Computed values

formula	symmetry	system	method	calculated bandgap [eV]
Gd₂AgZn	P4/mmm	(110) face, 5.1 Å thin film	r2SCAN+SOC	0.00